DFT results

α-cristobalite SiO$_2$(101) surface with 4.9 single silanol groups/nm², reaction O-SiMe2Cl* + NH3 → O-SiMe2(NH2)* + HCl (co-reactant's ligand exchange; following O-H* + SiMe2Cl2 → O-SiMe2Cl* + HCl; the grafted Si is bonded to one O of the surface), 1.63 nm² cell by r²SCAN+rVV10 → zero-point correction to the activation barrier (from the adsorbed state) 0.05 eV, zero-point correction to the transition-state energy (relative to the separated reactants) 0.16 eV, zero-point correction to the adsorption energy before reaction 0.11 eV, zero-point correction to the reaction energy (from the separated reactants to the separated products) -0.06 eV
the reaction Rh(C2H4)(Cp)* → Rh(C2H4)* + (Cp)* on Rh(100) by harmonic transition-state theory on RPBE//rev-vdW-DF2 (remark: the barrier may be far too high, as the path may not begin at the reactant's lowest pose) → log10 of the backward rate constant in s⁻¹ (300 °C, per site at unit coverages) 2.4
wurtzite GaN, nearest-neighbor Fe$_\text{Ga}$–As$_\text{N}$ pair, charge +1, spin 2, about C3v symmetry, nucleus: Fe with 3 N at 1.91 Å and 1 As at 2.30 Å, part of the defect and with the most spin by r²SCAN on HSE06 geometries (remark: may be spin-contaminated) → net spin on the atom (in its Voronoi cell) 3.433 electrons
β-Si$_3$N$_4$(10$\bar{1}$0) (NH$_2$: 4.5 nm⁻², NH: 4.5 nm⁻²), band of the rock of NH2 bonded to Si (one mode per cell) at the reacting site after the step N-H* + SiMe3(NMe2) → N-SiMe3* + HNMe2, 1.3 nm² cell by r²SCAN+rVV10 (remark: such values missed their lab check in r2SCAN+rVV10; the product may have lower forms) → harmonic wavenumber 934 cm-1, harmonic wavenumber with D in place of H 743 cm-1
SiH$_3$CH$_3$* → SiH$_2$CH$_3$* + H* step on Si-terminated t-WSi$_2$(112) at a CH$_3$ precoverage of 4.8 nm⁻², 1.24 nm² cell by harmonic transition-state theory on RPBE//rev-vdW-DF2 (remark: the surface itself rearranges; the layer rearranges into a higher form than its reference, and a lower one may exist; the barrier may be too low, as DFT didn't follow the whole path; DFT didn't follow the whole path) → log10 of the backward rate constant in s⁻¹ (300 °C, per site at unit coverages) 2.8, log10 of the reaction probability per collision from the gas (300 °C, if the layer doesn't block it) -20.4
intermetallic CuAl$_2$ (I4/mcm), free-standing (101) nanofilm (thickness 1.12 nm), 18 atomic layers, both faces Al-terminated and cut 0.34 Å above the next Cu layer, with 4.3 N atoms/nm² adsorbed in an ordered layer on the top face, 300 K, current along [010] by r2SCAN (remark: not checked against measurements; partly reconstructed from the ideal cut) → ballistic conductance per width (Fermi level shifted by -0.2 eV) 7.02 G₀/nm, ballistic conductance per width (Fermi level shifted by -0.1 eV) 6.26 G₀/nm, ballistic conductance per width (Fermi level shifted by +0.1 eV) 5.90 G₀/nm, ballistic conductance per width (Fermi level shifted by +0.2 eV) 5.74 G₀/nm
Pt(111)/w-Al$_{0.67}$Sc$_{0.33}$N(0001)/Pt(111) capacitor in short circuit, 8 cation planes thick, ordered alloy with zigzag chains of the rarer cation, fcc Pt strained to fit the film, abrupt single-domain model, polarized from bottom to top, with one N moved from the film's outermost layer into the electrode at the bottom interface, one per 55 Å², neutral cell by r²SCAN+rVV10 (remark: not checked against measurements; an electrode reconstructed) → energy to move that N into the electrode 1.98 eV, number of electrons that the defect gives the bottom electrode's own atoms (Bader) 0.76, number of electrons that the defect gives the top electrode's own atoms (Bader) 0.06, Bader charge of the moved N -0.68 e, depth of the moved N past the electrode's first metal plane 1.58 Å
elementary step MoO$_2$F$_2$* → MoO$_2$F* + F* on F-covered Mo(110) with 10.7 preadsorbed F atoms per nm², 1.12 nm² cell by harmonic transition-state theory on RPBE//rev-vdW-DF2 (remark: the layer has a lower arrangement that the search missed; the saddle has no imaginary mode on a rigid slab; the layer rearranges into a higher form than its reference, and a lower one may exist; an earlier saddle may be higher; may be too fast, as any rise to the separated fragments isn't counted) → log10 of the reaction probability per collision from the gas (300 °C, if the layer doesn't block it) 0.0
tungsten carbide WC (P$\bar{6}$m2), free-standing (0001) nanofilm (thickness 0.71 nm), 5 atomic layers, both faces W-terminated, with 6.8 F atoms/nm² adsorbed in an ordered layer on the top face by RPBE on rescaled r²SCAN geometries → density of states at the Fermi level (per atom of the conductor) 0.511 states/(eV atom)
interstitial B at the metastable form of the coincidence interface of C54 TiSi2(001) with N-terminated TiN(111), one solute atom per 1.38 nm², matched at 7:19 surface cells, rotated by 4.2°, TiN strained by -3.1% and -3.6%, with a the shortest axis and c the longest by r2SCAN (remark: not checked against measurements; an idealized interface, with no sites tried inside the TiN; the clean interface may be only metastable; the fracture surfaces are metastable; may depend strongly on the coverage; the host has moments that may be an artifact; the conductor would break within itself first) → free-surface segregation energy from an interstitial site in bulk TiSi2 (negative if bound) (solute on the TiN fracture surface) -3.36 eV
amorphous oxide of In and Ga in the atomic ratio 2:1, O atom (bonded to 3 In at 2.05 to 2.11 Å), defect-free, quenched sample 3 by r2SCAN (remark: such values missed their lab check; a learned potential made the glass) → quadrupole coupling C_Q of ¹⁷O 4.84 MHz, field-gradient asymmetry η 0.41
reaction ZrCp2Cl2* + SiH3* → ZrCp2Cl* + SiH3Cl* on Si-terminated ZrSi2(021) (axes c < a < b) by rev-vdW-DF2 (remark: this method missed its lab check; the barrier may be far too high, as the path may not begin at the reactant's lowest pose) → activation barrier from the separately adsorbed reactants 1.56 eV